Calculated properties

monoclinic Al$_5$GaSb$_5$As in Pm, monoclinic by mBJ → effective mass of electrons 0.14 mₑ
rhombohedral SnPbSTe in R3m, rhombohedral by r2SCAN+rVV10 (remark: doubtful: the gap is so narrow that the bands may be inverted) → effective mass of electrons 0.15 mₑ
monoclinic Zn$_8$S$_4$Se$_3$Te in Pm, monoclinic by r2SCAN+D4 → effective mass of electrons 0.16 mₑ
AlIn2GaO6 in R3 by DFT-r2SCAN → effective mass of electrons 0.25 mₑ
monoclinic ZrHf$_3$N$_4$Cl$_4$ in Cm, monoclinic by PBE+D3(BJ) → effective mass of electrons 0.94 mₑ
monoclinic Ba$_2$N$_2$C$_2$S$_2$ICl in Pm, monoclinic by GLLB-SC (remark: doubtful) → effective mass of electrons 1.61 mₑ
ZnSiCS in R3m by GLLB-SC → effective mass of electrons 0.34 mₑ
orthorhombic LiK$_2$P in Cmcm, orthorhombic by DFT (LDA) → effective mass of electrons 0.20 mₑ